First-principles data

- LaScP (I4/mmm): r2SCAN single-crystal elastic constant C11 125 GPa, single-crystal elastic constant C12 49.0 GPa, single-crystal elastic constant C13 50.3 GPa, single-crystal elastic constant C33 96.3 GPa, single-crystal elastic constant C44 38.0 GPa, single-crystal elastic constant C66 54.6 GPa
- monoclinic MgCoMn3O8 (No. 12): r²SCAN+U Co–O nearest-neighbor distance 1.89 angstrom, Mn–O nearest-neighbor distance 1.90 angstrom, Mg–O nearest-neighbor distance 2.02 angstrom
- LiInSe2 (R-3m): r2SCAN single-crystal elastic constant C11 106 GPa, single-crystal elastic constant C12 29.7 GPa, single-crystal elastic constant C13 19.0 GPa, single-crystal elastic constant C33 69.7 GPa, single-crystal elastic constant C44 22.1 GPa, single-crystal elastic constant C14 -1.6 GPa
- Ca11Mn2N10 (Cm): r2SCAN volume magnetization μ_0M 0.058 T
- cubic La4RuZn (No. 216): r2SCAN g(E_F) 1.00 per eV per atom
- Pu2OBr8 (Immm): r²SCAN+rVV10 energy separation to the next valence band of the same spin 0.00 eV
- monoclinic ZnNbF6 (No. 12): r2SCAN energy above hull (E_hull) 24 meV/atom, cohesive energy 4.64 eV atom⁻¹, mass density 3.91 g/cc
- CaMg30FeO32 (P4/mmm): HSE06 maximum absolute local magnetic moment on Fe (atomic-sphere integration) 3.38 μB
- spinel MgSc2Se4 (Fd-3m): r2SCAN E(VB) − E(VB−1) 0.00 eV
- tetragonal CaMg6Zr (No. 123): r2SCAN slope of ln(magnetic moment) vs. ln(volume) 0.37, K 40.9 GPa
- triclinic PdCrF6 (No. 2): r²SCAN+U single-crystal elastic constant C45 -5.5 GPa, single-crystal elastic constant C46 8.5 GPa, single-crystal elastic constant C56 22.4 GPa
- tetragonal SrCu12 (No. 139): r2SCAN formation energy 0.01 eV atom⁻¹
- Ta4NbRu (P4/mmm): r2SCAN resistivity–mean free path product along the worst axis 22.4 ×10⁻¹⁶ Ω m²
- cubic Y4MgIr (No. 216): r2SCAN Drude plasma energy ħΩ_p 1.39 eV, root mean square (RMS) electron velocity on the Fermi surface 1.35 ×10⁵ m/s, ρ_0 × λ 38.0 ×10⁻¹⁶ Ω m²
- rhombohedral ScAlCr2S6 (No. 146): r2SCAN formation energy -1.33 eV atom⁻¹
- cubic Ca3AsN: HSE06 computed lowest direct bandgap 1.50 eV, computed electronic band gap E_g with SOC included 1.46 eV
- hexagonal Hf3Zr7Ga3Sb3 (No. 189): r2SCAN interband part of Im ε(ω) at a photon energy of 3 eV 11, interband part of Im ε(ω) at a photon energy of 5 eV 11
- rhombohedral Sr2CaPd6PtB2 (No. 166): r2SCAN EFG tensor eigenvalue V_zz for B -0.50 ×10²¹ V/m², η_Q(B) 0.00, B quadrupolar coupling constant C_Q (absolute value) 0.488 MHz, maximum boron nuclear quadrupole resonance (NQR) frequency 0.244 MHz
- tetragonal AgBiOTe (No. 129): HSE06 computed lowest direct bandgap 0.96 eV, computed electronic band gap E_g with SOC included 0.37 eV, computed direct band gap with SOC 0.51 eV
- trigonal Ti2Fe4Al3 (No. 164): r²SCAN + spin-orbit coupling μ_orb of Ti (spins ∥ c) -0.006 μB, orbital magnetic moment of titanium with spins along the a axis 0.000 μB
- Sc4NiAl3 (P4/mmm): r2SCAN ⟨V_Bader⟩(Sc) 12.1 Å3, ⟨V_Bader⟩(Ni) 22.1 Å3, ⟨V_Bader⟩(Al) 25.3 Å3
- triclinic K2SrTh2Mo6O24 (No. 2): r2SCAN electron m* at 7° relative to the a axis 8.9 m_0, m_e* at 14° from b 28 m_0
- orthorhombic Hg2V2O7 (No. 62): r2SCAN energy above hull (E_hull) 0.0 meV/atom, cohesive energy 4.50 eV atom⁻¹, mass density 7.26 g/cc, ΔE_f with SOC -1.756 eV atom⁻¹
- rhombohedral BaCa2Zn2Si2 (No. 166): r2SCAN g(E_F) 0.38 per eV per atom
- GdYO2S (P3m1): HSE06 computed lowest direct bandgap 4.30 eV
- monoclinic Ba3Ga2Se6 (No. 15): r²SCAN+rVV10 Ba 5p orbital occupancy per atom 6.0, normalized first moment of the occupied Ba 5p projected density of states about the VBM -12.53 eV, Ga 4s orbital occupancy per atom 1.0, normalized first moment of the occupied Ga 4s projected density of states about the VBM -7.04 eV, Ga 4p orbital occupancy per atom 1.8, Se 4p orbital occupancy per atom 5.0
- monoclinic K5AmO5 (No. 12): r2SCAN electron DOS effective mass 11 m_0, effective density of states in the conduction band at 300 K 9.8e+20 cm^-3, CB1–CB2 separation within the CBM spin channel 0.55 eV, effective hole mass for density of states calculations 24 m_0, N_v at 300 K 2.9e+21 cm^-3, energy separation to the next valence band of the same spin 0.24 eV
- trigonal BiMgTeO6 (No. 163): r2SCAN compression modulus 139 GPa
- tetragonal YPt7Si2 (No. 139): r2SCAN volume per atom 16.2 A^3/atom
- tetragonal CaSc2In9 (No. 123): r2SCAN reflectance (λ = 450 nm) 64 %, reflectance (λ = 550 nm) 73 %, reflectance (λ = 633 nm) 75 %, reflectance (λ = 650 nm) 75 %
- monoclinic SrBiO3 (No. 12): r2SCAN EFG tensor eigenvalue V_zz for Sr -5.86 ×10²¹ V/m², η_Q(Sr) 0.62, Sr quadrupolar coupling constant C_Q (absolute value) 43.2 MHz, maximum strontium nuclear quadrupole resonance (NQR) frequency 6.97 MHz
- La2Pd4ZnGa3 (P-4m2): r2SCAN reflectance (λ = 450 nm) 43 %, reflectance (λ = 550 nm) 57 %, reflectance (λ = 633 nm) 61 %, reflectance (λ = 650 nm) 61 %